TlVF₈ in Amm2, orthorhombic, -1% axial strain in the [001] direction
functional: rSCAN
calculated band-gap energy: 2.11 eV

ordered Hf₀.₂₅Zr₀.₇₅CoPdIn in P4̄3m, cubic
functional: PBEsol
calculated band-gap energy: 0.00 eV

InGaPSb in P2221
functional: PBEsol0
remark: doubtful: the run may have ended in a false, metastable or unconverged electronic or spin state
calculated band-gap energy: 0.35 eV

CoCu5 in P2/m
functional: HSE12s
calculated band-gap energy: 0.00 eV

ordered In₀.₆Al₀.₄P₀.₂Sb₀.₈ in C2, monoclinic
functional: evGW@r2SCAN
calculated band-gap energy: 1.30 eV

AuS₂Cl in C222₁, orthorhombic, constrained to the AuS₂Br lattice
functional: DD-r2SCANH
calculated band-gap energy: 2.13 eV

AlGeTaO₆ in P4₂nm, tetragonal
functional: DD-r2SCANH
calculated band-gap energy: 4.49 eV

Ga4B3P7 in R3
functional: DD-r2SCANH
calculated band-gap energy: 1.97 eV

LaAg₃Al₂ in P6/mmm, hexagonal
functional: PBEsol
calculated band-gap energy: 0.00 eV

CoNiCu₄Al₄ in Cm, monoclinic
functional: r2SCAN
calculated band-gap energy: 0.00 eV

C4S6 in P21/c
functional: CAM-B3LYP
calculated band-gap energy: 5.04 eV

YHBrI in P-3m1
functional: HSE06+D3(BJ)
calculated band-gap energy: 3.96 eV